LuGa3 (111) surface [Pm-3m, no. 221], film 12.0 angstroms in thickness by MACE-MPA-0 (machine-learned potential) -> γ_surf 0.90 J/m²
MnAsO3 (11-20) surface [R3m, no. 160], film 5.5 angstroms in thickness by PBEsol -> γ_surf 0.65 J/m²
body-centered cubic Li (110) surface, film 9.7 angstroms in thickness by PET-MAD-S 1.6 (machine-learned potential) -> γ_surf 0.49 J/m²
Fe4Ni3 (110) surface [C2/m, no. 12], film 3.9 angstroms in thickness by EAM (force field) -> γ_surf 1.84 J/m²